Q: What does r2SCAN+rVV10 give for CsAgOsBr6 (P312, no. 149)?
A: The number of electrons in occupied 5p states per Cs atom is 6.0, the cesium 5p band centre (filled states only, valence band top at zero) is -8.13 eV, the number of electrons in occupied 4d states per Ag atom is 9.9, the silver 4d band centre (filled states only, valence band top at zero) is -2.48 eV, the number of electrons in occupied 5d states per Os atom is 6.3 and the osmium 5d band centre (filled states only, valence band top at zero) is -3.28 eV.

Task: estimate the r2SCAN meta-GGA result for HfZrO (P21/c, no. 14).
Answer: color coordinate L* 74, CIELAB a* 0.00, yellowness (b*) 0.00 and chroma C* 0.00

Task: estimate the r2SCAN meta-GGA result for Sr2MgCu3Ga4 (P-4m2, no. 115).
Answer: NN Cu–Ga separation 2.51 Å, NN Mg–Ga separation 2.67 Å and NN Sr–Ga separation 3.27 Å

Q: What does r2SCAN meta-GGA give for CrCuAl (P4/nmm)?
A: The magnetic moment per atom is 0.00 μB/atom.

Task: estimate the r2SCAN meta-GGA result for Na5Dy4Si4O16F (I-4, no. 82).
Answer: mean Bader charge on sodium atoms 0.89 e, mean Bader charge on dysprosium atoms 2.25 e, mean Bader charge on silicon atoms 3.30 e, mean Bader charge on oxygen atoms -1.61 e and mean Bader charge on fluorine atoms -0.85 e

Task: estimate the r2SCAN meta-GGA result for Zr2BeP (P21/m, no. 11).
Answer: number of electrons in occupied 4d states per Zr atom 3.1, occupied Zr 4d band centre relative to EF -1.90 eV, number of electrons in occupied 3p states per P atom 3.5 and occupied P 3p band centre relative to EF -4.47 eV

Q: What does r2SCAN meta-GGA give for DyCuSn (P63mc)?
A: The stiffness coefficient c11 is 168 GPa, the stiffness coefficient c12 is 62.1 GPa, the stiffness coefficient c13 is 47.0 GPa, the stiffness coefficient c33 is 132 GPa and the stiffness coefficient c44 is 70.9 GPa.

Q: What does r2SCAN+U give for YbCu2Mo3O12 (P21/m)?
A: The calculated density is 5.34 g/cc.

Q: What does r2SCAN meta-GGA give for Rb3NaW2O8 (P-3m1)?
A: The mean Bader charge on rubidium atoms is 0.88 e, the mean Bader charge on sodium atoms is 0.90 e, the mean Bader charge on tungsten atoms is 2.87 e and the mean Bader charge on oxygen atoms is -1.16 e.

Task: estimate the r2SCAN meta-GGA result for the 99Ru Mössbauer effect in Co2RuGa3 (P4/mmm, no. 123).
Answer: Ru Mössbauer shift δ (w.r.t. Ru metal) -0.56 mm/s, eQV_zz(Ru) -0.21 mm/s, EFG Vzz (Ru) -2.71 ×10²¹ V/m² and EFG asymmetry parameter η at the Ru site 0.76

Task: estimate the r2SCAN shifted to the HSE06 gap result for ScMo2O7F (P2/c, no. 13).
Answer: index of refraction at 4° to the a-axis for a wavelength of 589 nm 2.18, index of refraction along b at a wavelength of 589 nm 2.21 and n(589 nm) nearly ⊥ ab 2.23

Q: What does r2SCAN+U give for CH3CeO7S (P41, no. 76)?
A: The me* (DOS) is 45 m_0, the effective conduction band density of states (300 K) is 7.5e+21 per cm³, the ΔE to next CB (same spin) is 0.00 eV, the separation between Ec↑ and Ec↓ is 0.74 eV, the mdh* is 25 m_0 and the 300 K effective density of valence-band states NV is 3.2e+21 per cm³.